We ran r²SCAN on V substituting for Sn in Cd2SnSe4 in I-4 (1 in 5) and found that its net spin moment of the cell is 1 μB and its largest spin moment on one atom is 1.095 μB.
We ran r2SCAN-L on Cu on the B site in w-BN in P6₃mc, No. 186 (1 in 24) and found that its net spin moment of the cell is 2 μB and its largest spin moment on one atom is 0.715 μB.
We ran HSE on Ni substituting for Fe in Cu3FeS4 in I-42m (1 in 4) and found that its net spin moment of the cell is 10 μB and its largest spin moment on one atom is 3.525 μB.
We ran optPBE-vdW on Ge on the Al site in MnAlF₅ in Cmcm, No. 63 (1 in 6) (remark: doubtful: the run may have ended in a false, metastable or unconverged electronic or spin state) and found that its net spin moment of the cell is 29 μB.
When Br substituting for Te (next to 3 Bi) in a sheet of BiSbSeTe2 (12.5% Br) is calculated with HSE12s (remark: doubtful), the net spin moment of the cell is 0.500 μB and the largest spin moment on one atom is 0.049 μB.
When Si substituting for P in a sheet of GeP (1 in 18) is calculated with DFT-LDA, the net spin moment of the cell is 0.998 μB and the largest spin moment on one atom is 0.484 μB.
When Na on the Ba site in Ba₂CaS₃ in P3̄m1, No. 164 (1 in 8) is calculated with GGA-PBEsol (remark: doubtful: the moment doesn't fit the electron count, so bands are partly filled on this k-mesh), the net spin moment of the cell is 0.664 μB and the largest spin moment on one atom is 0.058 μB.
We ran r2SCAN+rVV10 on Fe on the Ge site in β-Ge₃N₄ in P6₃/m, No. 176 (1 in 18) and found that its net spin moment of the cell is 4 μB and its largest spin moment on one atom is 3.059 μB.
We ran BEEF-vdW on a neutral Ni monovacancy in NiCN₂ in Cmcm, No. 63 (32-atom cell) (remark: doubtful) and found that its net spin moment of the cell is 0.323 μB and its largest spin moment on one atom is 1.102 μB.
We ran MGGAC on a neutral Ir-on-Li antisite (site 2 of 2) in Li₃IrO₄ in P1̄, No. 2 (32-atom cell) and found that its net spin moment of the cell is 0.000 μB and its largest spin moment on one atom is 1.109 μB.
When Ag substituting for Zn (site 3 of 5) in MgZn5O6 in Pm (1 in 10) is calculated with GGA-PBEsol, the net spin moment of the cell is 1 μB and the largest spin moment on one atom is 0.289 μB.
When neutral H in an interstitial position in PuO₂ in Fm3̄m, No. 225 (24-atom cell) is calculated with GGA-PBEsol, the net spin moment of the cell is 33 μB and the largest spin moment on one atom is 3.763 μB.
We ran r²SCAN on a neutral Rb monovacancy (8-fold site) in Rb₂AsP₂ in Fmmm, No. 69 (50-atom cell) (remark: doubtful: the moment doesn't fit the electron count, so bands are partly filled on this k-mesh) and found that its net spin moment of the cell is 0.513 μB and its largest spin moment on one atom is 0.018 μB.
We ran GGA-PBEsol on Au on the Cu site in Sr₂CuF₆ in Cmce, No. 64 (1 in 4) (remark: doubtful) and found that its net spin moment of the cell is 0.000 μB and its largest spin moment on one atom is 0.707 μB.
When a neutral S-on-Hg antisite in BeCdHgS₃ in P3m1, No. 156 (24-atom cell) is calculated with r2SCAN+SOC, the net spin moment of the cell is 1.991 μB, the largest spin moment on one atom is 0.635 μB and the largest orbital moment on one atom, in size is 0.003 μB.
When Cu on the Al site in 3R-AgAlO₂ (1 in 7) is calculated with PBEsol+SOC, the net spin moment of the cell is 1.996 μB, the largest spin moment on one atom is 0.832 μB and the largest orbital moment on one atom, in size is 0.071 μB.